Calculated properties

* Cs2Ni3S4 (cesium nickel sulfide) [Fmmm, no. 69]: LDA (remark: doubtful: it includes the strain energy of another functional's geometry) E_f -0.89 eV/atom